First-principles data

Y2Mo2O7 (Fd-3m), at 5 GPa / TM / magnetic moment 0.36 Bohr magnetons per atom
PbSnAlNaO6 (R3, no. 146) / mBEEF / E_form -1.96 eV/atom
Al5Pt (P-3m1, no. 164), keeping the NiAl5 lattice / LDA / average DOS within approximately ±0.2 eV of the Fermi level 0.355 states/eV per atom
Sn5S2SeTe2 (R-3m, no. 166), 6 GPa / TM / average volume per atom 24.5 Å³ per atom
NbHf3CN2 (Imm2, no. 44), uniaxial [001] strain of +0.5% / r²SCAN / average volume per atom 13.2 Å³ per atom
In5Ga3As5Sb3 (R3m), -2.4% biaxial strain in the (0001) plane / r²SCAN / lattice parameter a 4.226 Å / lattice parameter c 86.42 Å / crystal density 5.676 g/cm3 / avg. NN distance r_NN 2.587 Å / shortest As–neighbor distance in the first coordination shell 2.458 Å / largest As–ligand distance in the first coordination shell 2.655 Å
C15 CaPd2 (Fd-3m) / r2SCAN+rVV10 / average DOS within approximately ±0.2 eV of the Fermi level 0.512 states/eV per atom
Mn4AgC2As (P-6m2) / PET-OMat-S (machine-learned potential) / frequency of the lowest Γ-point optical mode (negative values denote imaginary frequencies) 59.21 cm⁻¹